Calculated properties

At the BEEF-vdW level, Rh4Co5Ni in P-6m2 (+2% uniaxial strain along [11-20]) shows a net magnetization of 1.07 μ_B/atom. According to TPSS, Ni2MnGa in Fm-3m has a net magnetization of 1.02 μ_B/atom. Experiment gives it a saturation moment per atom of 1.04 μB (L21, spontaneous magnetisation at 4.2 or 5 K). At the DFT (PBEsol) level, Fe₆Cu₃PdRu₂ in P4/mmm shows a net magnetization of 1.10 μ_B/atom. At the TM level, Mn₃Pt in Pm-3m (collinear up-up-down state) shows a net magnetization of 0.33 μ_B/atom. According to HSE06 hybrid DFT, Sr₄CrFeO₆ in C2/m (+1.6% [001] uniaxial strain) has a net magnetization of 0.00 μ_B/atom. At the DFT (PBEsol) level, CsNiRhCl₆ in P-31m shows a net magnetization of 0.19 μ_B/atom. According to DFT (PBEsol), TaNb₂Co₈Al in R3m (FM state) (remark: doubtful) has a net magnetization of 0.01 μ_B/atom. At the r2SCAN meta-GGA level, rhombohedral dysprosium oxide fluoride shows a net magnetization of 1.67 μ_B/atom.